Computed values

Q: What does r2SCAN on r2SCAN+rVV10 geometries give for a surface N atom (bonded to 2 H and 2 Si; donating an H bond to Br, donating an H bond to N; 2.1 Å below the adsorbate-free surface's top heavy atom) beside reacted HBr (split into Br (with no bond to the surface) and H (on N)) on amorphous Si2N2O with 1.7 NH2, 3.4 OH and 3.4 NH per nm² (coverage 0.85 per nm²) (remark: one small patch, and a learned potential made the glass; the surface is metastable, as it has a lower form; other products may be lower)?
A: The Bader charge on N in the ground state is -1.86 e and the net Bader charge of the core-ionized nitrogen atom, core-hole charge included is -1.56 e.

Q: What does LDA give for GaInSeTe2 in a single α-In2Se3-type layer with bottom-up stacking Te, Ga, Se, In, Te (top-tetrahedral reversed form strained to the lattice of the bottom-tetrahedral polar form) (remark: not checked against measurements; the gap closes away from the polar form, so it's sensitive to the k-mesh)?
A: The ΔE_tot w.r.t. the polar polymorph is 449.60 meV per 5-atom cell.

Q: What does RPBE on r2SCAN geometries give for yttrium impurity atoms dissolved in tetragonal Ti2N (P4_2/mnm, #136) (chemical potentials bounded by the elemental phases or spontaneous vacancy formation, competing compounds not considered) (remark: the same calculation in r2SCAN missed its lab check)?
A: The activation energy for Ti-vacancy-mediated diffusion at equilibrium under Ti-rich conditions, referenced to the most stable site is 5.42 eV and the activation energy for Ti-vacancy-mediated diffusion at equilibrium under N-rich conditions, referenced to the most stable site is 3.65 eV.

Q: What does r2SCAN on HSE06 geometries give for Ga on Al's site next to Si on Al's site in theta-Al2O3 (C2/m) (charge 0, spin 1/2, on the Al site with 4 O at a mean 1.77 Å and the Al site with 4 O at a mean 1.77 Å, about C1 symmetry, nucleus: O with 2 Al at 1.82 to 1.83 Å and 1 Ga at 1.84 Å, 3.34 Å from the atom with the most spin) (remark: this charge is never the stable one)?
A: The ¹⁷O quadrupolar coupling constant CQ is 3.36 MHz and the site spin magnetisation (Voronoi-cell integration) is 0.062 electrons.

Q: What does LAK on r2SCAN geometries give for a Ga atom (bonded to 6 O at 1.88 to 2.20 Å) in amorphous mixed oxide of indium, gallium and zinc in the atomic proportions 1:4:1 (undefected host, quenched structure no. 7) (remark: such values missed their lab check; a learned potential made the glass; the sign means little, as η is near 1)?
A: The ⁷¹Ga QCC (C_Q) is -19.2 MHz.

Task: estimate the CCSD(T)//ωB97X-D3(BJ) result for the gas-phase ion-pair formation e⁻ + SbMe2(NEt2) → SbMe2⁻ + NEt2⁺ (rearranged) + e⁻ (remark: not checked against measurements).
Answer: thermochemical onset at 0 K 6.49 eV

Task: estimate the r2SCAN+rVV10//rev-vdW-DF2 result for the bond-breaking step BH3* → BH2* + hydrogen adatom on molybdenum (321) with a preadsorbed (CH3)3CN density of 3.0 nm⁻² (lateral cell area: 1.67 nm²) (remark: the same calculation in rev-vdW-DF2 missed its lab check on clean surfaces' barriers; the layer has a lower arrangement that the search missed; counts from the reactant's rearranged layer; the search may have missed a lower arrangement of the layer; the clean surface's cell may differ in width).
Answer: ΔETS relative to the clean surface (gas-phase reference for both) -0.27 eV

Q: What does PBEsol give for wz-ZnO with Zr and compensating vacancies on 4.17% and 4.17% of the cation lattice sites, respectively (unstressed, one Zn44Zr2O48 SQS, +P to −P along the lowest unconstrained path located, 48 f.u. switched) (remark: not checked against measurements)?
A: The transition-state energy for polarization switching, relative to the initial polar state is 58.4 meV per formula unit.